{"compound": "TlIn₅S₆", "space_group": "P2₁/m", "method": "r²SCAN+rVV10", "shear modulus [GPa]": 20, "modulus of elasticity [GPa]": 52}
{"compound": "MgGa₂O₄", "space_group": "P4₁22", "system": "temperature: 300, grain: 50", "observed": "MgGa2O4 (spinel, Fd-3m): thermal conductivity 16.26 W/(m K) (single crystal, 298 K)", "method": "Boltzmann equation in PET-MAD, on a structure that the potential relaxed and DFT didn't", "average lattice thermal conductivity at 300 K from the Boltzmann transport equation with a machine-learned potential [W/m-K]": 25.27, "phonon thermal conductivity in the direction of highest conductivity at 300 K from Boltzmann transport calculations with an ML potential [W/m-K]": 26.24, "lattice thermal conductivity along the least conductive direction at 300 K (BTE, machine-learned potential) [W/m-K]": 24.78, "max/min LTC anisotropy at 300 K (MLIP-BTE)": 1.06, "mean phonon thermal conductivity κ_ph at 300 K for isotopically pure material (Boltzmann transport, machine-learned force field) [W/m-K]": 25.60, "mode-averaged relative phonon linewidth ⟨Γ/ω⟩ (MLFF + BTE, 300 K) [%]": 0.94}
{"compound": "Cu2ZnGeTeS3", "space_group": "P1", "system": "temperature: 300", "method": "Boltzmann equation in r²SCAN", "direction-averaged lattice contribution to the thermal conductivity at 300 K from Boltzmann transport theory at the r2SCAN level [W/m-K]": 6.38, "smallest principal value of the lattice thermal conductivity tensor at 300 K calculated with the r²SCAN functional [W/m-K]": 6.03, "anisotropy factor κ_lat(max)/κ_lat(min) at T = 300 K from the BTE with the r2SCAN meta-GGA": 1.10, "⟨Γ/ω⟩ (phonon BTE, r2SCAN, 300 K) [%]": 2.78, "off-diagonal share of the lattice thermal conductivity at 300 K from r2SCAN Boltzmann transport [%]": 1.71}
{"compound": "CuMnGaSe₃", "space_group": "Cm", "method": "Boltzmann equation in r²SCAN", "off-diagonal share of the lattice thermal conductivity at 300 K from r2SCAN Boltzmann transport [%]": 2.00, "⟨Γ/ω⟩ (phonon BTE, r2SCAN, 300 K) [%]": 2.20}